DFT results

At the r²SCAN+rVV10, from the Fermi surface level, Ba4Bi2CdZnO12 in R-3m shows an average plasma frequency of 2.18 eV.